DFT results

| Crystal | Space group | Case | Method | Remark | Formation energy E_f [eV] |
|---|---|---|---|---|---|
| tantalum niobium phosphide TaNb₂P₃ | P6̄m2 | neutral phosphorus-on-niobium antisite, 24-atom supercell, elemental reference states | PET-OMat-S (machine-learned potential) | - | 4.13 |
| Si7C | C2/m | neutral Si vacancy (site 5 of 7), 32-atom cell, Si-rich | GGA-PBE | doubtful: it includes the strain energy of another functional's geometry | 2.00 |
| BiSbSeTe₂ | P1̄ | neutral selenium-on-bismuth antisite, 30-atom supercell, elemental reference states | PBE+D4 | doubtful: it includes the strain energy of another functional's geometry | 1.47 |
| lanthanum iridium silicide LaIrSi₃ | I4mm | neutral vacancy on the iridium sublattice, 25-atom supercell, elemental reference states | r²SCAN | - | 3.99 |
| AsIn₂P | Pmm2 | neutral vacancy on the arsenic sublattice (site 3 of 3), 24-atom supercell, elemental reference states | GGA-PBEsol | doubtful: it includes the strain energy of another functional's geometry | 2.56 |
| Sc2AlGaN4 | P4/mmm | neutral Al-on-Sc antisite, 32-atom cell, from the pure elements | PET-OMat-S (machine-learned potential) | - | 1.25 |
| cubic InN | - | neutral vacancy on the nitrogen sublattice, In-rich environment, 32 atoms per supercell | PET-OMat-S (machine-learned potential) | - | 1.02 |
| As₅In₆P | P3m1 | neutral vacancy on the indium sublattice (site 1 of 6), 36-atom supercell, elemental reference states | GGA-PBEsol | - | 3.87 |
| Sr-In-Sn compound SrInSn | P6₃/mmc | neutral vacancy on the strontium sublattice (next to 6 Sn), 36-atom supercell, elemental reference states | SCAN | doubtful: it includes the strain energy of another functional's geometry | 2.68 |
| calcium copper phosphide CaCuP | P6₃/mmc | neutral vacancy on the calcium sublattice, 24-atom supercell, elemental reference states | PET-MAD-S 1.6 (machine-learned potential) | - | 3.79 |
| AsGa₄P₂Sb | I4̄ | neutral vacancy on the arsenic sublattice, 40-atom supercell, elemental reference states | r²SCAN | - | 3.82 |
| yttrium rhodium carbide YRh₃C | Pm3̄m | neutral vacancy on the yttrium sublattice, 40-atom supercell, elemental reference states | GGA-PBE | doubtful: it includes the strain energy of another functional's geometry | 4.27 |